DFT results

| formula | symmetry | functional | hole mass (harmonic mean over directions) [m_e] |
|---|---|---|---|
| C3H5ClN2S | P21/c | LDA | 5.072 |